KLi$_{2}$Cu$_{3}$As$_{2}$ (R-3m, no. 166); DFT (r2SCAN); mass density: 4.12 g cm⁻³; decomposition energy (negative if stable): 38 meV/atom; cohesive energy E$_{c}$: 3.10 eV/atom